| compound | symmetry | functional | E_form [eV per atom] |
|---|---|---|---|
| YPa₂O₆ | Immm | r2SCAN meta-GGA | -4.0 |